Calculated properties

Formula, Space group, Case, Functional, Remark, Surface energy [J/m2]
Mn2SiO5, C2/c, (22-1) surface, r²SCAN, -, 1.23
Cs3AuPb2Sn2, #59, (210) facet, r2SCAN+rVV10, perhaps lowered by a distortion, 0.30
NbWB2, #109, (112) facet, r²SCAN, -, 2.88
Co2PdTa4Se12, #12, "(40-1) facet, NM calculation", r2SCAN+rVV10, -, 0.28
VW4Si3, I4/mcm, (110) surface, r²SCAN, -, 2.33
TlAuS2, #127, (210) facet, r²SCAN, -, 0.24
LiMg3Co4Mn8S16, #115, (201) facet, r²SCAN, -, 0.77
LuRu, Pm-3m, (111) surface, r²SCAN, -, 1.98
Co3Ni4Pt, #187, (20-21) facet, r²SCAN, -, 2.23
Zn2SnSb2, Cmcm, (130) surface, r2SCAN+rVV10, -, 0.55
CoPd5Si2, #31, (111) facet, r²SCAN, -, 1.57
HfTi2Mn8Zn, Cm, (101) surface, r²SCAN, -, 2.04
ZrMn2Be3, #191, (11-21) facet, r²SCAN, -, 2.24
LN-type ZnSnO3, -, (01-15) facet, r²SCAN, may be polar, 1.64
ZrMn2Ru3, #164, (01-11) facet, r²SCAN, -, 2.29
ScZnIn, #216, (210) facet, r²SCAN, -, 1.26
V3W2B4C3, #187, (20-21) facet, r²SCAN, -, 3.49
Sr3SiO5, P4/ncc, (101) surface, r²SCAN, -, 1.04
La2Re2O7, #227, (110) facet, r²SCAN, may be polar, 1.23
BiPO4, #198, (201) facet, r²SCAN, -, 0.67
LiTa3N4, #58, (010) facet, r²SCAN, -, 2.37
BiInO3, C2/c, (111) surface, r²SCAN, -, 0.74
perovskite CaMnO3, #62, (101) facet, r2SCAN+U, may be polar, 1.46
half-Heusler ScPdBi, -, (210) facet, r²SCAN, -, 1.19
CsPt2Al, #122, (001) facet, r²SCAN, perhaps lowered by a distortion, 0.14
Rb3AsTeSeS2, #14, (10-1) facet, r²SCAN, perhaps lowered by a distortion, 0.26
TeO3, Fd-3m, (110) surface, r²SCAN, may be polar, 1.00
MgPo, #186, (20-21) facet, r²SCAN, perhaps lowered by a distortion, 0.38
Fe3RhAl4, #139, (211) facet, r²SCAN, -, 2.16
Y3ThFe6Rh2Ge8, #8, (010) facet, r²SCAN, -, 1.46
BaPtI4, #140, (100) facet, r²SCAN, -, 0.19
Cu3FeIn2Te6, #115, (001) facet, r2SCAN+rVV10, may be polar, 0.84